Computed values

Task: estimate the PBEsol on rescaled r2SCAN geometries (VASP) result for As-site C at the (111) ESF in gallium monoarsenide in F4̄3m (charge -1, relative to its site in the bulk on the polar fault's lower-energy side) (remark: not checked against measurements; uncertain by about 0.005 eV from the potential step across the fault).
Answer: site energy at 1.2 Å from the fault center toward the cation face (cubic stacking) 0.023 eV, relative energy of the site in a hexagonally stacked layer 2.0 Å from the fault centre towards the anion-terminated face 0.038 eV and E_site (cubic stacking, 5.3 Å from the fault midplane toward the anion face) 0.019 eV

Q: What does r2SCAN (VASP) give for Li occupying an interstitial site at a (5,3)-type triple Shockley fault lying in the (0001) plane of carborundum in P6₃mc (4H polytype, Zhdanov numbers counted towards the Si face, charge +1, relative to its lowest site in the bulk on the polar fault's lower-energy side) (remark: not checked against measurements; uncertain by about 0.01 eV from the potential step across the fault)?
A: The defect site energy at a distance of 0.3 Å from the central plane of the fault in the cation-face direction (coordination: 4 C) is 0.184 eV, the site energy at 0.3 Å from the fault center toward the anion face, next to 4 Si and 6 C is 1.575 eV, the site energy E_site for a position adjacent to 4 C and offset 2.2 Å from the middle of the fault toward the anion-polar face is 0.130 eV, the defect site energy at a distance of 2.7 Å from the central plane of the fault in the cation-face direction (coordination: 3 C) is 0.377 eV, the site energy at 2.8 Å from the fault center toward the anion face, next to 4 Si and 6 C is 1.526 eV and the site energy E_site for a position adjacent to 4 C and offset 4.7 Å from the middle of the fault toward the anion-polar face is 0.066 eV.

Q: What does r2SCAN (VASP) give for a substitutional lead atom occupying the germanium site at the (0001) stacking fault of type I3 (T2) in germanium in P6₃/mmc (charge 0, relative to its site in the bulk) (remark: not checked against measurements)?
A: The segregation energy in a hexagonally stacked layer 1.2 Å from the fault centre is 0.002 eV, the relative energy of the site with local cubic stacking at a distance of 2.1 Å from the middle of the fault is 0.043 eV, the relative energy of the site with local cubic stacking at a distance of 4.5 Å from the middle of the fault is 0.045 eV, the segregation energy in a hexagonally stacked layer 5.3 Å from the fault centre is 0.008 eV and the segregation energy in a hexagonally stacked layer 11.1 Å from the fault centre is -0.002 eV.

Q: What does r2SCAN (VASP) give for interstitial N at the coherent twin boundary on (111) in Al in Fm-3m (relative to its lowest site in the bulk) (remark: not checked against measurements)?
A: The relative energy of the site adjacent to 4 aluminum atoms at a distance of 0.4 Å from the middle of the fault is -0.007 eV, the relative energy of the site adjacent to 4 aluminum atoms at a distance of 1.7 Å from the middle of the fault is -0.017 eV, the relative energy of the site adjacent to 4 aluminum atoms at a distance of 2.9 Å from the middle of the fault is 0.036 eV, the relative energy of the site adjacent to 4 aluminum atoms at a distance of 4.1 Å from the middle of the fault is 0.042 eV and the relative energy of the site adjacent to 6 aluminum atoms at a distance of 8.1 Å from the middle of the fault is 0.823 eV.